Simulation summary

crystal	space group	functional	result	experiment
LiN2Nb	I4_1/amd	r2SCAN meta-GGA	density 5.28 g/cm³; cohesive energy 5.52 eV/atom; states at Fermi level 0.016 per eV per atom	-
B4Be4PdPt	Pmmm	r2SCAN meta-GGA	density 7.24 g/cm³; energy above competing phases 210 meV/atom; cohesive energy 5.12 eV/atom; states at Fermi level 0.14 per eV per atom	-
chalcopyrite Sb2SiZn	-	r²SCAN+rVV10	density 5.16 g/cm³; energy above competing phases 40 meV/atom; cohesive energy 3.02 eV/atom	-
Sc5Sn3O	P63/mcm	r²SCAN+rVV10	density 5.56 g/cm³; energy above competing phases 0 meV/atom; cohesive energy 5.17 eV/atom; states at Fermi level 0.39 per eV per atom	-
IrRu2	Cmcm	DFT (PBEsol)	density 16.08 g/cm³; states at Fermi level 0.89 per eV per atom	-
GaLi5Ni4O12Ti2	C2	r2SCAN meta-GGA	density 4.99 g/cm³; energy above competing phases 34 meV/atom; cohesive energy 5.19 eV/atom	-
As2Cd3Hg3Se12Sn2Tl2	C2	r²SCAN+rVV10	density 6.49 g/cm³; cohesive energy 2.75 eV/atom	-
BiInNa	P4/nmm	r²SCAN+rVV10	density 5.76 g/cm³; energy above competing phases 79 meV/atom; cohesive energy 2.32 eV/atom; states at Fermi level 0.30 per eV per atom	-
CaN4Re2	Pnnm	r2SCAN meta-GGA	density 9.32 g/cm³; energy above competing phases -121 meV/atom; cohesive energy 5.83 eV/atom	-
CMnN2	I-42d	r2SCAN meta-GGA	density 5.00 g/cm³; cohesive energy 4.94 eV/atom	-
La5PdSe4	I4/mmm	r²SCAN+rVV10	density 6.58 g/cm³; energy above competing phases 37 meV/atom; cohesive energy 5.57 eV/atom; states at Fermi level 0.69 per eV per atom	-
HgO2Sr	R-3m	r2SCAN meta-GGA	density 6.58 g/cm³; energy above competing phases -162 meV/atom; cohesive energy 3.82 eV/atom	-
Cs2SnTe3	C2/m	r²SCAN+rVV10	density 4.56 g/cm³; energy above competing phases 6 meV/atom; cohesive energy 2.97 eV/atom	-
S3Ti	P2_1/m	r²SCAN+rVV10	density 3.22 g/cm³; energy above competing phases -25 meV/atom; cohesive energy 4.70 eV/atom	density = 3.25 g/cm³ (x-ray)
Ni3O14Y4Zr	R-3m	r²SCAN+U	density 5.66 g/cm³; energy above competing phases 107 meV/atom	-
Ca2NaNb4O12Sr	Pm	r2SCAN meta-GGA	density 5.07 g/cm³; energy above competing phases 30 meV/atom; cohesive energy 6.35 eV/atom; states at Fermi level 0.25 per eV per atom	-